First-principles data

Formula	Case	Theory	Remark	Result
baddeleyite-type HfO2	complex of W substituting for Hf and an O monovacancy, charge -2, spin 1, on the O site with 3 Hf at a mean 2.08 Å, about C1 symmetry, nucleus: O with 3 Hf at 2.08 to 2.22 Å and 1 W at 2.18 Å, 2.18 Å from the atom with the most spin	DD-PBE0 on HSE06 geometries	the ground state is unsure	isotropic ¹⁷O hyperfine coupling a -0.08 MHz; axial ¹⁷O hyperfine coupling b (A∥ = a + 2b) -3.17 MHz; quadrupole coupling eQVzz/h of ¹⁷O -1.91 MHz; net spin on the atom (in its Voronoi cell) 0.074 electrons
alpha-Al2O3	complex of Si substituting for Al and Zn substituting for Al, charge -1, spin 1/2, about C1 symmetry, nucleus: O with 3 Al at 1.79 to 1.91 Å, 2.36 Å from the atom with the most spin	r2SCAN on HSE06 geometries	this charge is never the stable one; in a test radical the isotropic part was over 25% off the all-electron value	isotropic ¹⁷O hyperfine coupling a -118 MHz; axial ¹⁷O hyperfine coupling b (A∥ = a + 2b) -13.5 MHz